Computed values

InAl3AsSb3 in P1, P substituting for As, 1 in 4; PBEsol; substitutional energy: -0.07 eV
tetragonal Sn3AlZn4Ba2 in P-4m2; r2SCAN (remark: doubtful); average DOS within approximately ±0.4 eV of the Fermi level: 0.251 states/eV per atom
monoclinic Hf3Co2Ge4 (0 1 0) in C2/m, 7.9 Å film; r2SCAN; magnetic moment per atom: 0.22 μB per atom
Fr2NaFeCl6 in Fm-3m, (110) surface, 7.3 Å film; optPBE-vdW; CBM depth below vacuum: 5.48 eV
orthorhombic AlCuNi (0 1 0) in Cmcm, 17.6 Å film; r2SCAN; surface energy σ: 2.11 J/m²
rhombohedral ZnMg4Ca2 (0001) in R-3m, 7.4 Å film; HSE06 (remark: doubtful: it includes the strain energy of another functional's geometry); surface energy σ: 0.66 J/m²
tetragonal SnPd2U2 (1 0 0) in P4/mbm, 11.2 Å film; PBEsol; work function φ: 3.28 eV
tetragonal Ni3Rh3IrW in P-4m2; PBEsol; V/N: 12.7 Å^3/atom
monoclinic SbVS4 in P2/m; r2SCAN+rVV10; average DOS within approximately ±0.2 eV of the Fermi level: 0.384 states/eV per atom
hexagonal PuKCO5 in P6_3/mmc, neutral K vacancy defect, 48-atom cell; vdW-DF2; total spin moment per cell: 17 Bohr magnetons; largest local magnetic moment (spin contribution): 3.012 Bohr magnetons
trigonal GeGaSbSe in P3m1; rVV10 (remark: doubtful: it relaxed to a cell whose proportions differ from the given one's by over 8%; without LO-TO splitting); highest-frequency Γ mode without LO–TO splitting: 266 cm-1
MoCr in Cmmm, (010) surface, 12.8 Å film; PBEsol; mean NN distance: 2.515 Å; z_max − z_min of the slab's atomic positions: 10.77 Å; separation of the closest pair of atoms: 2.396 Å